Simulation summary

HfTa₂CN₂ (space group P3m1) / DFT (PBEsol) / V/N 11.0 A^3/atom
ordered Hf₁.₅Zr₁.₅Al₃C₅ (space group P3m1), +4.5% biaxial strain parallel to (11-20) / DFT (PBE) / N(E) within ~0.4 eV of EF 0.101 states/eV per atom / strain-induced change in total energy 60.09 meV/atom / average in-plane normal stress (+ tensile, − compressive) 16.36 GPa
ordered Al₀.₅InGa₀.₅S₃ (space group R3) / MACE-MPA-0 (machine-learned potential) / lowest zone-centre optic mode frequency (negative when imaginary) 56.24 cm^-1
ordered Ga₀.₅In₀.₅CuO₂ (space group P-3m1) / DFT (PBE) / bulk modulus 130 GPa